Calculated properties

MgZr2 in R-3m was studied in r²SCAN, where its unit-cell parameter a referred to hexagonal axes equals 3.236 Å and its c-axis length of the hexagonal unit cell equals 23.329 Å.

S on O's site next to a vacancy of O in α-Al2O3 in R-3c (in the lowest form on its migration path) was studied in r²SCAN (remark: a rival form or path lies close; not checked against measurements), where its trace of the relaxation volume tensor for q = +2, E_F at the VBM equals 16.3 Å3 and its defect relaxation volume in charge state +2 at E_F = E_CBM equals 32.2 Å3.

A zinc dopant on a gallium site neighboring a hydrogen interstitial defect (Zn_Ga–H_i) in monoclinic gallium(III) oxide (charge 0, on the Ga site with 4 O at 1.84 to 1.87 Å, atom: O with 2 Ga at 1.81 to 1.88 Å and 1 Zn at 1.91 Å, 1.9 Å from the defect) was studied in r²SCAN ΔSCF (remark: such values missed their lab check), where its ΔE_B(O 1s) relative to the same site in the perfect lattice equals -0.68 eV, its O 1s XPS chemical shift vs. the mean of all oxygen sites in the defect-free crystal equals -0.56 eV, its initial-state O 1s binding-energy shift with respect to the corresponding site in the pristine crystal equals -0.66 eV and its ΔE_B(O 1s) due to final-state effects (vs. the same site in the pristine host) equals -0.02 eV.

the reaction MoO(PhEt)* → MoO* + PhEt* on Mo(110) (PhEt: ethylbenzene) was studied in optB88-vdW//rev-vdW-DF2 (remark: the same calculation in rev-vdW-DF2 missed its lab check; the saddle has no imaginary mode on a rigid slab), where its activation energy from the adsorbed reactant equals 0.60 eV.

Sn(NMe2)4 adsorbed on Si(111), with one CH3 on each top Si atom (coverage 0.87 per nm², intact) was studied in r²SCAN+rVV10, where its adsorbate charge state from Bader charge analysis (net charge, electron gain negative) equals 0.00 e and its vacuum level shift ΔE_vac due to adsorption equals -0.06 eV.

AlCl2* → AlCl* + Cl* on Rh(111) was studied in RPBE//rev-vdW-DF2 (remark: this method puts whole depositions too far uphill), where its reaction energy with each species adsorbed separately equals -0.07 eV.

Within r²SCAN, tetragonal (P42/nmc) ZrO2 with Ga on 3.12% of the cation sites and F on 1.56% of the anion sites (stress-free, one quasi-random Zr31GaO63F cell) (remark: not checked against measurements) is found to have an average high-frequency dielectric constant ε_∞ of 5.00.

WF6 adsorbed on a full inhibitor layer of aniline (bound by aniline → C6H6N* + ½ H2; 4.5 per nm²) on bare TiN(100) surface (1.78 nm² cell) was studied in r²SCAN+rVV10, where its minimum interatomic distance between F of the adsorbed molecule and H of the inhibitor layer equals 2.49 Å, its vertical distance of the precursor's W above the undisturbed layer's highest heavy atom equals 2.9 Å and its net Bader charge of the adsorbed molecule equals -0.40 e.

the aqueous cleavage of the B-O bond of B(OH)2-OSi(OH)3 (a cluster model of borosilicate glass) by acetic acid (3 further explicit waters, etchant at 1 mol/L, associative path) was studied in r²SCAN-D4/SMD//B3LYP-D4 (remark: this method missed its lab check; in ωB97M-V/SMD it lies below a neighboring minimum, so is no barrier from that side), where its Gibbs free energy of the second transition state (H transfer) relative to the separated reactants at 25 °C equals 42.6 kJ mol⁻¹.

Within ωB97M-V/SMD//B3LYP-D4, the aqueous GeH(SiH3)F-SiH3 + OH⁻ reaction (Ge–Si cleavage, SiGe cluster model) (3 further explicit waters, etchant at 1 mol/L, associative path) (remark: this method missed its lab check; the change with temperature is unreliable; rough, as its top isn't a saddle; a lower path may exist; ωB97M-V's barriers for Ge and SiGe are far above those from measured etch rates) is found to have a Gibbs free energy barrier at 80 °C (largest rise from the reactants or any preceding minimum) of 153.9 kJ mol⁻¹ and a log10(k_Eyring/s⁻¹) per bond at 80 °C with 1 mol/L etchant of -9.9.

Within a collision-limit estimate on ωB97M-V//PBE0-D3(BJ), the gas-phase reaction [InHCl2]2 → 2 InHCl2 (remark: not checked against measurements) is found to have a log10 of an upper bound on the high-pressure rate constant in s⁻¹ at 200 °C of 4.3, a log10 of an upper bound on the high-pressure rate constant in s⁻¹ at 300 °C of 6.8 and a log10 of an upper bound on the high-pressure rate constant in s⁻¹ at 400 °C of 8.5.

Within r²SCAN+rVV10, rutile TiO2 with 1 Mg for Ti and 2 Ta for Ti in 8 formula units (lowest arrangement found, stress-free, space group Imm2) (remark: not checked against measurements) is found to have an average Ta bond length of 1.974 Å, a length of the shortest bond to any tantalum atom of 1.913 Å, a Ta-site ECoN of 5.9, a largest Ta displacement magnitude u_max from ideal positions of 0.06 Å, an average Ti bond length of 1.956 Å and a length of the shortest bond to any titanium atom of 1.877 Å.

C49 hafnium disilicide in Cmcm, no. 63 was studied in r²SCAN + spin-orbit coupling + Boltzmann transport (remark: the same calculation in r2SCAN missed its lab check), where its a-axis phonon-limited resistivity at 673 K equals 38.2 uOhm cm, its ρ_b(673 K), phonon-limited equals 101 uOhm cm, its ρ_c(673 K), phonon-limited equals 30.8 uOhm cm and its average electrical resistivity over crystal directions at 673 K, phonon scattering only equals 43.7 uOhm cm.

Within r²SCAN+rVV10//rev-vdW-DF2, Ru(dmbd)(CO)3 adsorbed on Ru(0001) precovered with 7.5 O per nm² (1.59 nm² cell, dmbd: 2,3-dimethylbutadiene) (remark: the same calculation in rev-vdW-DF2 missed its lab check on clean surfaces; an adsorbed state may be short-lived) is found to have an E_ads (negative if bound) of -2.98 eV.

C6* (chain) → CCCCC* + C* on Al-terminated Al3Ta(110) (chain-C6: a chain of bare carbon atoms) was studied in RPBE//rev-vdW-DF2, where its activation energy from the adsorbed reactant equals 1.49 eV.

Within ωB97M-V//ωB97X-D3(BJ), the gas-phase dissociative ionization e⁻ + NHEt → NEt + H⁺ + 2 e⁻ (parent molecule: ethylaminyl radical) (remark: not checked against measurements) is found to have a minimum energy thermochemically required for the reaction at 0 K of 17.09 eV.

the gas-phase dissociative electron attachment e⁻ + MoO2Cl2(NHMe2) → MoO2Cl(NHMe2) + Cl⁻ was studied in r²SCAN-D4//ωB97X-D3(BJ) (remark: not checked against measurements), where its minimum energy thermochemically required for the reaction at 0 K equals 0.03 eV.

Within rev-vdW-DF2, the band of the symmetric C-H stretch of CH3 bonded to N (4 modes per cell) at the reacting site before the step O-Hf(C5H5)(NMe2)2* → O-HfH(C5H5)(NMe2)* + MeN=CH2 (earlier: HfCp(NMe2)3 binds at O-H and loses NMe2 as HNMe2) on α-cristobalite SiO2(101) with a single-silanol density of 4.9 nm⁻² (1.6 nm² cell) is found to have a bond length averaged over the stretching bonds of 1.109 Å.

A Cl atom (bonded to W; one of 2 alike) of gaseous dichlorodioxotungsten (WO2Cl2) (isolated molecule) was studied in PBEsol ΔSCF on r²SCAN+rVV10 geometries (remark: its lab check passed, but lacked some of these elements), where its binding energy E_b of the chlorine 2p3/2 level with respect to the vacuum level on a scale anchored to one measured peak equals 206.88 eV and its Cl 2p3/2 XPS chemical shift referenced to the Cl atom bonded to H in the free HCl molecule equals -0.51 eV.

Within r²SCAN+rVV10, single Ta atom on free-standing monolayer 1H-MoS2 with a single Mo vacancy (where it lands) (remark: this method missed its lab check) is found to have a distance from the sheet's mid-plane of 0.00 Å.

Within r²SCAN, a mercury dopant on a zirconium site (Hg_Zr) in m-zirconium dioxide (net spin 1 μB at charge -1 and 0 μB at charge -2) (remark: one charge is never the lowest (negative U); such barriers missed their lab check, and real ones can be far lower) is found to have a classical electron capture barrier at charge -1 from the configuration coordinate diagram of 1.58 eV and a Marcus-theory energy barrier to electron capture, initial charge -1 of 2.24 eV.

Within scalar-relativistic ωB97M-V, an isolated neutral F–Mo atom pair (lowest electronic state found, relative to the separate atoms) (remark: not checked against measurements) is found to have an E_int at R = 1.1 Å of 26.37 eV, an E_int at R = 1.2 Å of 14.40 eV, an E_int at R = 1.3 Å of 6.915 eV, an E_int at R = 1.4 Å of 2.340 eV, an E_int at R = 1.5 Å of -1.111 eV and an E_int at R = 1.6 Å of -3.156 eV.

Within r²SCAN, In on W's site in amorphous W2N (mean over sites) (remark: not checked against measurements; a learned potential made the glass; some hops differ from the host atom's; sites were chosen for an easy hop of the host's atom) is found to have an E_bind to an adjacent W vacancy (> 0 for attraction) of 0.46 eV.

V_O containing one H in amorphous In_1Ga_1Zn_4O_x (mean over 3 sites with 1 Ga + 2 Zn around the site, Fermi level at the conduction band minimum, against ½O2 and ½H2) was studied in HSE (remark: a learned potential made the glass; not checked against measurements; some of its traps are shallow in r2SCAN, and may ionise in a larger cell), where its formation energy of the defect in the -1 charge state equals 4.70 eV.

Within rev-vdW-DF2, the reaction Ta((CH3)3CN)(N(CH3)2)(NH)* → Ta((CH3)3CN)(N(CH3)2)N* + H* on N-terminated ε-TaN(10-11) (remark: this method puts whole depositions too far uphill) is found to have a reaction energy with each species adsorbed separately of -0.56 eV.

the gas-phase reaction ZrCp(NMe2)3 → ZrCp(NMe2)2 + NMe2 was studied in a collision-limit estimate on ωB97M(2)//PBE0-D3(BJ) (remark: not checked against measurements), where its log10 of an upper bound on the high-pressure rate constant in s⁻¹ at 200 °C equals -18.8, its log10 of an upper bound on the high-pressure rate constant in s⁻¹ at 300 °C equals -12.1 and its log10 of an upper bound on the high-pressure rate constant in s⁻¹ at 400 °C equals -7.4.

Within HSE, a chromium dopant on a hafnium site (Cr_Hf) in monoclinic hafnia (charge -2, spin 2, about C1 symmetry, nucleus: O with 2 Hf at 1.99 to 2.07 Å and 1 Cr at 2.00 Å, 2.0 Å from the atom with the most spin) (remark: the sign means little, as η is near 1) is found to have a ¹⁷O nuclear quadrupole coupling e²Qq/h of 0.63 MHz and a nuclear quadrupole coupling asymmetry η of 0.95.

Within ωB97X-D3(BJ), gaseous ZrMeF3⁻ (doublet, anion of: trifluoro(methyl)zirconium) is found to have a zero-point vibrational energy (ZPVE) of 1.052 eV, a lowest vibrational frequency in the harmonic approximation of 96 cm-1 and a highest vibrational frequency in the harmonic approximation of 3097 cm-1.

Within DD-RSH-CAM, a sodium dopant on a zirconium site (Na_Zr) in ordered Hf0.5Zr0.5O2 in P-1, no. 2 (an ordered alloy) is found to have a Na–O nearest-neighbour bond length for charge -3 of 2.19 Å and a Na off-site displacement, q = -3 of 0.07 Å.

Within rev-vdW-DF2 on r²SCAN+rVV10 geometries, one NH3 molecule in BPSG dielectric containing three boron and two phosphorus atoms per 14 silicon atoms (represented by Si28B6P4O75) (at one cell's bottleneck, in a ring of 8 Si, 3 B, 1 P and 12 O atoms, centred 2.08 Å from the nearest atom of the undisturbed glass, closest contact H to O 1.91 Å) (remark: not checked against measurements; the glass is a bond-switching model; a lower path may be missing) is found to have a permeation barrier (highest point on the lowest-barrier path through the glass, relative to the free gas) of 0.66 eV.

copper in Fm-3m, no. 225 (in tension along [221], other stresses relaxed) was studied in r²SCAN, where its strain energy at 1% tensile strain equals 0.7 meV per atom, its strain energy at 2.5% tensile strain equals 3.9 meV per atom, its strain energy at 5% tensile strain equals 13.4 meV per atom, its strain energy at 6.2% tensile strain equals 19.1 meV per atom, its strain energy at 7.5% tensile strain equals 24.7 meV per atom and its strain energy at 10% tensile strain equals 34.0 meV per atom.

Within r²SCAN + Boltzmann transport, V3B4 in Immm, no. 71 (remark: this method missed its lab check) is found to have a phonon-limited electron mean free path at 295 K along the a axis, calculated as ρλ divided by the phonon-limited resistivity of 9.38 nm, an electron mean free path λ along b at 295 K, from the ρλ product and the phonon-limited resistivity of 8.95 nm, a phonon-limited electron mean free path at 295 K along the c axis, calculated as ρλ divided by the phonon-limited resistivity of 9.86 nm, a current-weighted electron MFP along a at 295 K of 10.0 nm, a current-weighted average electronic mean free path in the b direction at 295 K of 9.72 nm and a current-weighted electron MFP along c at 295 K of 10.6 nm.